First-principles data

Formula, Symmetry, System, Theory, Remark, Result, measured
AgBaGe2Mg, I-4m2, -, DFT-PBEsol, -, average DOS within approximately ±0.2 eV of the Fermi level 0.264 states/eV per atom; isotropic shear modulus μ (Hill approximation) 39.11 GPa; Hill-averaged Young's modulus 95.58 GPa; stiffness matrix element C11 105.8 GPa; stiffness matrix element C12 29.32 GPa; stiffness matrix element C13 38.01 GPa, -
CoMn2Ni11Pt2, Pmmm, "neutral platinum monovacancy (V_Pt) (next to 12 Ni), 32-atom host supercell", DFT-PBEsol, -, average DOS within approximately ±0.4 eV of the Fermi level 1.396 states/eV per atom; spin polarization P close to the Fermi level -25.03 %; total magnetization of the cell 29.77 μB; maximum local spin moment 3.195 μB, -
molybdenum ditelluride, P-6m2, "freestanding sheet, 4L", HSE12, -, valence band maximum below the vacuum level 5.25 eV, "MoTe2 (P63/mmc): ionisation energy = 4.9 eV ((0001) face, photoemission)"
AlCu2Pd, F-43m, -, EAM (force field), -, atomic volume 13.9 Å^3/atom, -
Al2MgSe4, I-42m, "substitutional phosphorus impurity at the selenium site (P_Se), substituted fraction x = 1/20", hybrid DFT (HSE06), -, calculated electronic gap between occupied and empty levels 1.760 eV; total magnetization of the cell 1 μB; maximum local spin moment 0.466 μB, -
Ag2La3Zn, P4/mmm, -, DFT (r2SCAN), -, ΔEf -0.29 eV/atom, -
θ-alumina, -, -, revTPSS, doubtful: it includes the strain energy of another functional's geometry, ΔEf -3.06 eV/atom, "Al2O3 (α, R-3c): formation enthalpy = -1675.7 kJ/mol"
calcium pyroniobate, C2/m, -, DFT (r2SCAN), doubtful, orientationally averaged effective hole mass (harmonic average) 1.921 m_0, -